crystal & space group & method & remark & E_form [eV/atom] & measured \\
\hline
CaWO4 & No. 13 & r2SCAN & - & -2.85 & CaWO4 (I41/a): formation enthalpy = -1645.2 kJ/mol (single crystal, 298 K) \\
Ti6C2N & No. 136 & LDA & doubtful: it includes the strain energy of another functional's geometry & -1.03 & - \\
MnTa2S6 & No. 12 & rVV10 & - & -1.00 & - \\
Ba3In2As2P2 & Cm & SevenNet-0 (machine-learned potential) & - & -0.83 & - \\
Co2Ni2IrAl5 & C2/m & WC & doubtful: it includes the strain energy of another functional's geometry & -0.68 & - \\
In2Se5 & No. 87 & BLYP+D3 & doubtful: it includes the strain energy of another functional's geometry & -0.42 & - \\
PtTeSe3S & P1 & LDA & doubtful: it includes the strain energy of another functional's geometry & -0.17 & - \\
Zr2TiSe6 & No. 12 & MACE-MPA-0 (machine-learned potential) & doubtful: it includes the strain energy of another functional's geometry & -1.24 & - \\